First-principles data

Co2Fe2Mn (space group Fmmm, No. 69), biaxial ε∥ = +1.5%, (001) plane | PBEsol | distance from Fe to its farthest first-shell neighbor 2.456 Å | lattice strain perpendicular to the (001) planes -1.079 %